Simulation summary

With transition-state theory on RPBE//r2SCAN+rVV10, we obtain for the reaction O-H* + O-Mg(C5H5)* → (O)2Mg* + CpH (later ligand exchange; following O-H* + MgCp2 → O-Mg(C5H5)* + CpH; the grafted Mg is bonded to one O and one OH of the surface) on low-cristobalite SiO2(101) carrying 4.9 single (Q³) SiOH groups per 100 Å² (1.63 nm² cell) (remark: r2SCAN+rVV10 missed its lab check on barriers; a lower path may exist; may be largely strain) a log₁₀(k/s⁻¹) for barrier crossing at 100 °C of 7.3, a log₁₀(k/s⁻¹) for barrier crossing at 200 °C of 8.4, a log₁₀(k/s⁻¹) for barrier crossing at 300 °C of 9.1 and a log₁₀(k/s⁻¹) for barrier crossing at 400 °C of 9.7.